Pd2AuAl2 (space group Cmc2_1) by r2SCAN meta-GGA -> energy width ΔE of the hyperbolic window 0.00 eV, average imaginary part of the interband relative permittivity (800–2500 nm) 35
Nb13Au3 (space group Pmmm) by r2SCAN meta-GGA -> energy width ΔE of the hyperbolic window 0.00 eV, average imaginary part of the interband relative permittivity (800–2500 nm) 74
Y6Rh2Al (space group Immm) by r2SCAN meta-GGA -> energy width ΔE of the hyperbolic window 0.00 eV, average imaginary part of the interband relative permittivity (800–2500 nm) 37
HfTaMo6 (space group Amm2) by r2SCAN meta-GGA -> energy width ΔE of the hyperbolic window 0.00 eV, average imaginary part of the interband relative permittivity (800–2500 nm) 43
Mg4PdGa3 (space group P4/mmm) by r2SCAN meta-GGA -> energy width ΔE of the hyperbolic window 0.00 eV, average imaginary part of the interband relative permittivity (800–2500 nm) 48
In6SnBi (space group P4/mmm) by r2SCAN meta-GGA -> energy width ΔE of the hyperbolic window 0.00 eV, average imaginary part of the interband relative permittivity (800–2500 nm) 66
Y6Mg5Sn (space group Cmmm) by r2SCAN meta-GGA -> energy width ΔE of the hyperbolic window 0.00 eV, average imaginary part of the interband relative permittivity (800–2500 nm) 22
HgAsP (space group Cm) by r²SCAN+rVV10 -> energy width ΔE of the hyperbolic window 0.09 eV, average imaginary part of the interband relative permittivity (800–2500 nm) 6.7
Ta3Mo5 (space group Immm) by r2SCAN meta-GGA -> energy width ΔE of the hyperbolic window 0.00 eV, average imaginary part of the interband relative permittivity (800–2500 nm) 37
Ta6Nb5Rh (space group Immm) by r2SCAN meta-GGA -> energy width ΔE of the hyperbolic window 0.00 eV, average imaginary part of the interband relative permittivity (800–2500 nm) 43
Nb6Mo5Cu (space group Immm) by r2SCAN meta-GGA -> energy width ΔE of the hyperbolic window 0.00 eV, average imaginary part of the interband relative permittivity (800–2500 nm) 71
HoPtGa (space group Pnma) by r2SCAN meta-GGA -> energy width ΔE of the hyperbolic window 0.00 eV, average imaginary part of the interband relative permittivity (800–2500 nm) 39